1. HfO2 (Pca21), N on O's site next to Sc on Hf's site, charge +1, spin 1/2, on the O site with 3 Hf at a mean 2.10 Å, about C1 symmetry, nucleus: Sc with 6 O at 1.99 to 2.27 Å and 1 N at 2.08 Å, part of the defect, 2.08 Å from the atom with the most spin: PBEsol on HSE06 geometries (remark: the electron may be partly the host's own) atomic spin population (Voronoi partitioning) 0.005 electrons
2. 4H-SiC (P63mc), Mg on Si's site next to O on C's site, 4H polytype, charge +1, spin 1/2, on the hexagonal site of C and the quasi-cubic site of Si, about C1 symmetry, nucleus: Si with 4 C at 1.86 to 1.90 Å, 1.86 Å from the atom with the most spin: DD-PBE0 on HSE06 geometries atomic spin population (Voronoi partitioning) 0.008 electrons